the intrinsic stacking fault on (111) in a random zinc-blende Cd0.75Hg0.25Te alloy, without segregation; HSE06 on r2SCAN geometries (remark: the same calculation in r2SCAN missed its lab check); stacking fault energy: 12.2 mJ/m²
MoOCl4* + B* → MoOCl3* + BCl* on Mo(321) (16.2 B/nm² precoverage), supercell area of 1.11 nm²; harmonic transition-state theory on r2SCAN+rVV10//rev-vdW-DF2 (remark: the same calculation in rev-vdW-DF2 missed its lab check on clean surfaces' barriers; it may split as it lands; the surface itself rearranges; the search may have missed a lower arrangement of the layer; may be too fast, as any rise to the separated fragments isn't counted); log10(kf/s⁻¹) at 200 °C, per site at unit coverages: -1.3; log10(kf/s⁻¹) at 300 °C, per site at unit coverages: 1.2; log10(kf/s⁻¹) at 400 °C, per site at unit coverages: 2.9